- HfZrO4 (HZO) in Pc, cobalt substituting for hafnium (Co(Hf)), polar orthorhombic phase, Hf and Zr in alternate (001) planes, charge -3, spin 1, about C1 symmetry, nucleus: Co with 3 O at 2.02 to 2.09 Å, part of the defect and with the most spin: DD-PBE0 on HSE06 geometries (remark: not checked against measurements) quadrupolar coupling constant CQ of ⁵⁹Co 42.5 MHz
- amorphous oxide of In and Ga in the atomic ratio 2:1, Ga atom (bonded to 4 O; to 5 O without the defect; 2.46 Å from the defect) at an O vacancy holding one H (charge +1; as H on metal; the missing O was bonded to 1 In and 2 Ga; nearest metals Ga at 1.9 Å, Ga at 2.5 Å, In at 2.6 Å, In at 2.9 Å and Ga at 3.6 Å): r2SCAN (remark: such values missed their lab check; a learned potential made the glass) ⁷¹Ga quadrupolar coupling constant C_Q 13.6 MHz, electric-field-gradient (EFG) asymmetry η 0.66
- Sn–N bond cleavage in SnF3-NHSn(OH)3 (a cluster model of an oxidized tin nitride surface) by HF in aqueous solution, 3 further explicit waters, etchant at 1 mol/L, a path on which the metal first binds the new group: ωB97M-V/C-PCM//B3LYP-D4 (remark: this method missed its lab check; the change with temperature is unreliable; rough, as its top isn't a saddle; the metal has fewer neighbors than in many solids, so may react far more easily than its film; the metal may hold too few waters; ωB97M-V's barriers on metals are below measured ones; forms with a further bridge, which can be much lower, were left out) common logarithm of the transition-state theory (TST) rate per bond per second in 1 molar etchant at 80 °C -0.1
- the reaction Al(CH3)3* + Ti(CH3)Cl3* → Al(CH3)3Cl* + Ti(CH3)Cl2* on Al-terminated Al3Ti(110): rev-vdW-DF2 (remark: this method puts whole depositions too far uphill) ΔE_rxn (species adsorbed separately) 0.66 eV
- OH(ads) → H(ads) + O(ads) on Rh(111) with 9.9 O atoms per nm² preadsorbed, 1.01 nm² cell: harmonic transition-state theory on optB88-vdW//rev-vdW-DF2 (remark: the same calculation in rev-vdW-DF2 missed its lab check on clean surfaces' barriers; the layer rearranges into a higher form than its reference, and a lower one may exist; the search may have missed a lower arrangement of the layer) log10 of the backward rate constant in site⁻¹ s⁻¹ at 300 °C and unit coverages 6.8
- hydroxylated (101) face of α-cristobalite (SiO2) bearing 4.9 Q³ silanols per nm², etch step (*CH2)SiF3 + H2O(g) → *CH3 + SiF3(OH)(g) (H2O breaking the last Si-C back bond), 1.63 nm² cell: transition-state theory on RPBE//r2SCAN+rVV10 (remark: r2SCAN+rVV10 missed its lab check on barriers) common logarithm of the rate in s⁻¹ per empty site for crossing the barrier from the gas at 1 Torr and 25 °C -29.8, common logarithm of the rate in s⁻¹ per empty site for crossing the barrier from the gas at 1 Torr and 250 °C -16.4, common logarithm of the rate in s⁻¹ per empty site for crossing the barrier from the gas at 1 Torr and 600 °C -9.2, log10 of the rate constant in s⁻¹ for reaction from the adsorbed state at 25 °C -23.4, log10 of the rate constant in s⁻¹ for reaction from the adsorbed state at 250 °C -8.6
- oxidation of the Si–Ge bond in SiGe (modeled by the cluster SiH(GeH3)2-GeH3) by H2O2 combined with HCl in aqueous solution, 3 further explicit waters, etchant at 1 mol/L, its parts already together, one-step oxidation: B3LYP-D4/C-PCM (remark: this method missed its lab check; ωB97M-V's barriers for Ge and SiGe are far above those from measured etch rates) increase in Gibbs energy at 25 °C across the pair of points setting the barrier in ωB97M-V 130.8 kJ/mol
- amorphous oxide of Ga and Zn in the atomic ratio 5:1, O atom (bonded to 2 Ga and 1 Zn; 3.88 Å from the defect) at interstitial H (charge -1; as a hydroxyl; nearest metals Ga at 2.3 Å, Ga at 2.4 Å, Ga at 2.6 Å, Zn at 2.7 Å and Ga at 3.1 Å): HSE06 on r2SCAN geometries (remark: such values missed their lab check; a learned potential made the glass; metals trap two of the electrons) ¹⁷O quadrupole coupling C_Q (eQV_zz/h) 6.00 MHz